* Ba5As2O2 (Ima2): r2SCAN and r2SCAN+rVV10 low-frequency dielectric constant 22.3